Simulation summary

compound  system  method  magnitude of ν_imag [cm⁻¹]  r_V–B (extra reactant–reactant bond) [Å]  Mayer bond order (MBO) of the additional V–B bond linking the reactants  Hirshfeld charge of the first reactant fragment [e]
transition state for the gas-phase ligand-exchange reaction VOCl₃ + BH₃ → VH(O)Cl₂ + BH₂Cl  elementary reaction 2 of 2 in the spin-singlet route  ωB97X-D3(BJ)  239  2.31  0.36  0.10